Calculated properties

When ZnSnS$_2$ (Pm) (+1% uniaxial strain along [100]) is calculated with rVV10, the E$_{strain}$ is 0.139 meV/atom and the uniaxial stress (tension positive) is 0.170 GPa. When Al$_7$Co (P$\bar{6}$m2) is calculated with PET-OMat-S (machine-learned potential), the atomic volume is 15.4 Å³ per atom. When GaInNAs (P3m1) (+0.8% biaxial strain in the (0001) plane) is calculated with DFT-PBEsol, the unit-cell parameter a is 3.635 Å, the length of lattice vector c is 6.577 Å, the theoretical density is 6.035 g/cm^3, the nearest-neighbor distance averaged over all atoms is 2.243 Å, the smallest first-neighbour distance of indium is 2.166 Å and the d$_{max}$ from In to its first coordination shell is 2.166 Å. We ran DFT-PBEsol on TaNbO5 (Pm) (-0.75% uniaxial strain along [100]) and found that its computed E$_{gap}$ is 1.49 eV. When ordered Sc$_{0.25}$Ga$_{0.5}$Al$_{0.25}$N (Pm) is calculated with PET-OMAD-S (machine-learned potential), the Voigt–Reuss–Hill shear modulus is 76.91 GPa and the Young's modulus E in the Hill approximation is 200.7 GPa. When Sn2STe (P4/mmm) is calculated with CHGNet 0.3.0 (machine-learned potential) (remark: without LO-TO splitting), the top zone-centre optical mode is 87 cm⁻¹. When platinum disulfide (P$\bar{3}$m1) (-1.5% uniaxial strain along [11-20]) is calculated with PBE+D3(BJ), the E$_{strain}$ is 2.086 meV/atom and the uniaxial stress (tension positive) is -2.566 GPa. We ran GFN1-xTB (tight binding) on Pt$_3$Zr$_2$S$_2$Se$_8$ (P$\bar{3}$m1) (+2.4% uniaxial strain along [11-20]) (remark: doubtful: it relaxed to a cell whose proportions differ from the given one's by over 8%) and found that its DOS near E$_F$ (about ±0.4 eV) is 0.608 states/eV per atom, its E$_{strain}$ is 1.183 meV/atom and its uniaxial stress (tension positive) is 1.598 GPa.